Simulation summary

At the DFT (PBEsol) level, the band of the O-H stretch of OH bonded to Hf and Si (one mode per cell) at the reacting site after the step Hf-O-H* + GaMe3 → Hf-O-GaMe2* + CH4 (earlier: HfCl4 binds at O-H and loses Cl as HCl, then H2O replaces the grafted group's Cl with OH, releasing HCl (three times)) on low-cristobalite SiO2(101) (single-silanol coverage: 4.9 nm⁻²) (A_cell = 1.6 nm²) (remark: the product may have lower forms) shows a mean length of the stretching bonds of 0.989 Å.